First-principles data

Nd2O2S in P-3m1, No. 164 by r²SCAN => average electron effective mass 0.67 mₑ
SrCaV(PO4)2 in P-1, No. 2 by r²SCAN+U => average electron effective mass 0.74 mₑ